NH2NH adsorbed on Ru(10-15) precovered with 1.8 PhEt per nm² (1.69 nm² cell, PhEt: ethylbenzene) was studied in r2SCAN+rVV10//rev-vdW-DF2 (remark: the same calculation in rev-vdW-DF2 missed its lab check on clean surfaces), where its ΔE_f [NH3(g)/H2(g) reference] equals 0.32 eV. Within harmonic transition-state theory on RPBE//rev-vdW-DF2, the reaction Si2H6* → 2 SiH3* on Co/Si-terminated CoSi(100) precovered with 1.9 (Cp) per nm² (surface cell area 1.56 nm²) is found to have a log10 k_b (s⁻¹ per site, unit coverages) at 300 °C of 4.9 and a log10 of the reactive sticking coefficient at 300 °C, neglecting site blocking by the layer of -0.4. Within r2SCAN, an O atom (bonded to 4 In; 3.57 Å from the defect) at an O vacancy holding one H (charge +1; as H on metal; the missing O was bonded to 4 In; nearest metals In at 1.9 Å, In at 2.4 Å, In at 2.4 Å, In at 2.8 Å and Zn at 3.5 Å) in amorphous indium-zinc oxide (2:1 In:Zn) (remark: not checked against measurements; a learned potential made the glass; without the cell's charged background, about 0.2 eV higher per unit of positive charge; with the core hole its sign may differ) is found to have an O 1s binding energy shift in the initial-state approximation, relative to the O mean in the pristine film of 0.08 eV and an O 1s binding energy shift in the initial-state approximation, relative to the same atom without the defect of -0.01 eV. Within r2SCAN on HSE06 geometries, Sc on Si's site in Si2N2O [Cmc21] (charge 0, spin 1/2, about C1 symmetry, nucleus: N with 3 Si at 1.72 to 1.73 Å, 2.76 Å from the atom with the most spin) is found to have a C_Q(¹⁴N) of -1.69 MHz and an atomic spin population (Voronoi partitioning) of 0.053 electrons. A C atom (bonded to H, O and 2 C; one of 4 alike) of intact adsorbed Hf(OiPr)4 on amorphous Al2O3 with a surface OH density of 7.2 nm⁻² (coverage 0.45 × 10¹⁴ cm⁻²) was studied in r2SCAN ΔSCF on r2SCAN+rVV10 geometries (remark: its lab check passed, but had no case like this; one small patch, and a learned potential made the glass; the surface is metastable, as it has a lower form), where its C 1s BE (vs. E_vac of the adsorbate-free surface, one-point calibration to experiment) equals 290.97 eV. Within LAK on r2SCAN geometries, an In atom (bonded to 5 O at 2.07 to 2.30 Å) (the 2nd highest in coupling of 3 such) in amorphous InGaZnO_x (In/Ga/Zn molar ratio 3/2/1) (melt-quench model no. 3, without defects) (remark: such values missed their lab check, which had only other elements; a learned potential made the glass) is found to have a ¹¹⁵In quadrupole coupling C_Q (eQV_zz/h) of -165 MHz. Al on In's site next to Mo on In's site in bixbyite In2O3 [Ia-3] (charge +3, on the In site with 6 O at 2.18 Å and the In site with 6 O at 2.13 to 2.23 Å, atom: O with 1 Mo at 1.82 Å and 2 In at 2.36 to 2.39 Å, 1.8 Å from the defect) was studied in r2SCAN, where its ground-state Bader charge of O equals -1.11 e and its Bader charge difference Δq of O (defective minus pristine crystal) equals 0.18 e. The band of the Ir-O stretch of O bonded to C and Ir (one mode per cell) at the reacting site before the step OMe* + H* → MeOH (earlier: MeOH dissociates at a bond to H) on clean (111) surface of iridium (cell area 1.0 nm²) was studied in PBEsol (remark: not checked against measurements), where its infrared intensity I_⊥ (per cell, field perpendicular to the surface plane) equals 8.4 km/mol. Within HSE06 ΔSCF on r2SCAN+rVV10 geometries, a Ga atom (in CH5GaN; bonded to N and C, and to 2 O of the surface) of the adsorbed product of the step O-GaMe2* + NH3 → O-GaMe(NH2)* + CH4 (earlier: GaMe3 binds at O-H and loses Me as CH4) on hydroxylated α-cristobalite SiO2(101) (single silanols, 4.9 OH/nm²) (coverage 0.61 × 10¹⁴ cm⁻²) (remark: its lab check passed, but had no case like this; its calibration, in a metal, may not carry over; the product may have lower forms) is found to have a Ga 2p3/2 BE (vs. E_vac of the adsorbate-free surface, one-point calibration to experiment) of 1123.74 eV. The recoil ejection of H from the surface of hydrogen-terminated silicon (100) in the 2×1 reconstruction (one H at each end of every dimer) (cell 1.18 nm², 0 K, highest H in the slab (1 H-Si bond to the surface) recoiling with 4.711 eV at 50° from the outward normal, azimuth random and open, single trajectory) was studied in r2SCAN molecular dynamics, where its pull-back force on H at 3.23 fs equals 2.39 eV/Å, its pull-back force on H at 8.68 fs equals 0.42 eV/Å, its pull-back force on H at 17.24 fs equals 0.10 eV/Å, its pull-back force on H at 28.52 fs equals 0.04 eV/Å, its pull-back force on H at 41.24 fs equals 0.02 eV/Å and its pull-back force on H at 55.23 fs equals 0.01 eV/Å. the reaction Co(EtCp)2* → Co(cyclo[C(CHCH3)CHCHCHCH])(EtCp)* + H* on Si-terminated CoSi2(111) precovered with 4.0 CH3 per nm² (surface cell area 1.49 nm²) was studied in rev-vdW-DF2 (remark: this method missed its lab check on clean surfaces' barriers), where its transition-state energy relative to that on the clean surface, both referenced to the gas phase equals 0.42 eV. Within HSE06-D3(BJ)//r2SCAN+rVV10, the etch step ClF3(g) → ClF (near the surface, with no covalent bond to it) + F (on 1 Hf) + F (on 1 O) (ClF3 breaking its Cl-F bond) on a-HfO2 surface, no adsorbates (1.19 nm² surface cell) (remark: not checked against measurements; one patch of a glass that a learned potential made) is found to have a reaction energy ΔE for the same dissociation step (most stable product found relative to the isolated reactants, possibly bonded differently than in the equation) of -2.91 eV.